Calculated properties

RPBE at r2SCAN's lattice predicts that an interstitial H atom paired with B on a lattice site (H_i–B_Si) in diamond cubic elemental silicon (q = 0, C3v) has a d(H–B) at the defect (64-atom host supercell, 1 k-point) of 1.326 angstrom. r2SCAN gives an interstitial H atom (H_i) in zinc blende boron nitride (q = -1, C3v) a H-B bond distance at the defect site of 1.182 angstrom and a total spin magnetic moment of 0 μ_B.